DFT results

According to RPBE on rescaled r²SCAN geometries, a freestanding 0.76-nm-diameter nanowire oriented along the [21̄1̄0] direction of trigonal Pt₂Al₃ (P3̄m1) (periodic Al₇Pt₅ cell of 12 atoms, current parallel to the wire, at 300 K) (remark: not checked against measurements) has a ballistic conductance G_b of 3.25 G₀, an area-specific ballistic conductance G_bal/A of 0.540 ×10¹⁵ S/m², a ballistic conductance per area normalized to the bulk value of 1.14 and a bulk-normalized conductivity (CRTA, same τ as bulk) of 0.594.